Simulation summary

Q: What does r²SCAN give for a neutral Nb vacancy in Nb4O5 in P4_2/nmc (Nb-rich)?
A: The E_form is 4.15 eV.

Q: What does r²SCAN give for a neutral C vacancy in Mn3GaC in Pm-3m (C-rich)?
A: The E_form is 0.24 eV.

Q: What does r²SCAN give for a neutral Fe vacancy in Fe6GaSi in P4/mmm (site 1a at 0 0 0, Fe-rich)?
A: The E_form is 0.85 eV.

Task: estimate the r²SCAN result for a neutral O vacancy in Sr-åkermanite (Sr2MgSi2O7) (site 2c at 0 0.5 0.84, O-rich).
Answer: E_form 5.88 eV

Task: estimate the r2SCAN+rVV10 result for a neutral Sc vacancy in Sc4BiSb3 in I4/mmm (site 4c at 0 0.5 0, Sc-rich).
Answer: E_form 3.80 eV

Q: What does r²SCAN give for a neutral Sr vacancy in Sr3Al2Sn2 in Immm (site 4j at 0.5 0 0.18, Sr-rich)?
A: The E_form is 2.31 eV.

Q: What does r²SCAN give for a neutral N vacancy in Ce2N2Se in P-3m1 (N-rich)?
A: The E_form is 1.53 eV.

Task: estimate the r²SCAN result for a neutral Al vacancy in MoAlB MAB phase in Cmcm (Al-rich).
Answer: E_form 1.28 eV

Task: estimate the r²SCAN result for a neutral O vacancy in YZnAsO in P4/nmm (O-rich).
Answer: E_form 6.66 eV

Task: estimate the r²SCAN result for a neutral N vacancy in Sr2CrN3 in P-1 (site 2i at 0.31 0.92 0.49, N-rich).
Answer: E_form 2.77 eV

Task: estimate the r2SCAN+U result for a neutral O vacancy in La2NiO4 in I4/mmm (site 4c at 0 0.5 0, O-rich) (remark: Another defect let the crystal relax to a form that is 4 meV per atom lower, so the crystal is unstable at 0 K, and these numbers are for the undistorted form).
Answer: E_form 4.95 eV

Task: estimate the r²SCAN result for a neutral Pd vacancy in D022 TaPd3 in I4/mmm (site 2b at 0 0 0.5, Pd-rich).
Answer: E_form 1.95 eV

Q: What does r²SCAN give for a neutral Ge vacancy in Ge2ON2 in Cmc21 (Ge-rich)?
A: The E_form is 7.00 eV.

Q: What does r²SCAN give for a neutral Nb vacancy in BaBiNbO6 in P-31c (Nb-rich)?
A: The E_form is 13.18 eV.

Task: estimate the r²SCAN result for a neutral Rb vacancy in Rb2KHoF6 in P2_1/c (Rb-rich).
Answer: E_form 7.12 eV

Task: estimate the r2SCAN+rVV10 result for a neutral Ba vacancy in Ba2S3 in I4_1md (site 4a at 0 0 0.4, Ba-rich).
Answer: E_form 6.42 eV

Q: What does r2SCAN+rVV10 give for a neutral Se vacancy in Ge4Se3S in P-1 (site 2i at 0.3 0.81 0.85, Se-rich)?
A: The E_form is 2.40 eV.

Task: estimate the r²SCAN result for a neutral Bi vacancy in Gd3BiO3 in C2/m (Bi-rich).
Answer: E_form 3.08 eV

Task: estimate the r²SCAN result for a neutral Ta vacancy in γ-TaON (site 4i at 0.19 0 0.8, Ta-rich).
Answer: E_form 9.63 eV

Task: estimate the r²SCAN result for a neutral N vacancy in CaMg2N2 in P-3m1 (N-rich).
Answer: E_form 4.77 eV

Task: estimate the r²SCAN result for a neutral Pd vacancy in HfRhPdAu in Pmmm (Pd-rich).
Answer: E_form 2.11 eV

Q: What does r²SCAN give for a neutral N vacancy in Dy3InN in Pm-3m (N-rich)?
A: The E_form is 4.98 eV.

Task: estimate the r²SCAN result for a neutral Mo vacancy in Ag2Mo2O7 in P-1 (site 2i at 0.33 0.32 0.75, Mo-rich).
Answer: E_form 10.27 eV

Q: What does r2SCAN+rVV10 give for a neutral Cu vacancy in chalcopyrite CuInTe2 (Cu-rich)?
A: The E_form is 0.13 eV.

Task: estimate the r²SCAN result for a neutral Ga vacancy in InGaN2 in I-42d (Ga-rich).
Answer: E_form 7.18 eV

Task: estimate the r²SCAN result for a neutral Al vacancy in Pt2Al in Pnma (Al-rich).
Answer: E_form 3.22 eV

Task: estimate the r²SCAN result for a neutral Mg vacancy in Y5Mg8Cu5 in Pmma (site 2f at 0.25 0.5 0.54, Mg-rich) (remark: ends as Cu on Mg's site beside a vacancy of Cu).
Answer: E_form 1.03 eV

Q: What does r²SCAN give for a neutral Te vacancy in Ba2Cu2P2Te2O13 in C2/c (Te-rich)?
A: The E_form is 5.04 eV.

Task: estimate the r2SCAN+U result for a neutral O vacancy in K2FeP2O7 in P-42_1m (site 4e at 0.36 0.86 0.77, O-rich).
Answer: E_form 4.61 eV

Q: What does r2SCAN+U give for a neutral O vacancy in Sr4AlMoO8 in Cmmm (site 4i at 0 0.15 0, O-rich)?
A: The E_form is 4.23 eV.

Task: estimate the r2SCAN+rVV10 result for a neutral Zn vacancy in Cd3ZnTe4 in P-43m (Zn-rich).
Answer: E_form 2.66 eV

Task: estimate the r²SCAN result for a neutral Ga vacancy in SrGa4O7 in C2/c (site 8f at 0.12 0.44 0.76, Ga-rich).
Answer: E_form 8.58 eV